CuLi3O3 (P42/mnm); r2SCAN meta-GGA; static dielectric constant: 14
NbCrF6 (P-1); r²SCAN+U and HSE06; static dielectric constant: 7
ordered K0.75Li0.25Si (Pnma); r2SCAN meta-GGA; static dielectric constant: 11
WCdBa2O6 (C2/m); r2SCAN meta-GGA; static dielectric constant: 28
BaSrF4 (I41/amd); r2SCAN meta-GGA; static dielectric constant: 7
La2CoTi3O10 (I-4m2); r²SCAN+U and HSE06; static dielectric constant: 59
Na3Y(CO3)3 (Ama2); r2SCAN meta-GGA; static dielectric constant: 7
VSnMgF6 (P-31c); r²SCAN+U and HSE06; static dielectric constant: 13
Bi3SbTe6 (R-3m); r²SCAN and r²SCAN+rVV10; static dielectric constant: 89
CuYSrTe2Se (Cmcm); r²SCAN and r²SCAN+rVV10; static dielectric constant: 15
Ga6Sr5O14 (P21/c); r2SCAN meta-GGA; static dielectric constant: 11
NiRe2O8 (C2/m); r²SCAN+U+rVV10 and HSE06; static dielectric constant: 5
LiNa2K3TeO6 (Cc); r2SCAN meta-GGA; static dielectric constant: 10
spinel Ni2GeO4; PBEsol+U; static dielectric constant: 9
Ca3MgFe2(CO3)6 (P-1); r²SCAN+U and HSE06; static dielectric constant: 8
Mn2CoSiO4 (Cm); r²SCAN+U and HSE06; static dielectric constant: 11
Zn2Ba2As2O (P63/mmc); r2SCAN meta-GGA; static dielectric constant: 19
SrCa(O2)2 (C2/m); r2SCAN meta-GGA; static dielectric constant: 11
La6MnSn2S14 (P3); r²SCAN and PBEsol+U; static dielectric constant: 20
Ba2(CN2)F2 (P-3m1); r2SCAN meta-GGA; static dielectric constant: 8
Mn2SrF6 (P-31m); r²SCAN+U and HSE06; static dielectric constant: 7
La3MnInS7 (P63); r²SCAN and HSE06; static dielectric constant: 18
SnMgBa2S5 (Cmc21); r²SCAN and r²SCAN+rVV10; static dielectric constant: 12
SnCa6O8 (Fm-3m); r2SCAN meta-GGA; static dielectric constant: 11